Computed values

Calculations on a surface Cu atom (bonded to 9 Cu, and to O of the adsorbate; 0.1 Å above the adsorbate-free surface's top heavy atom; one of 2 alike) beside intact adsorbed Si(OMe)4 on clean Cu(111) surface (adsorption density 1.14 nm⁻²) with r2SCAN on r2SCAN+rVV10 geometries yield a Bader charge of Cu (ground state) of 0.13 e and a Bader charge of Cu (with the core hole, counting its charge) of 0.62 e.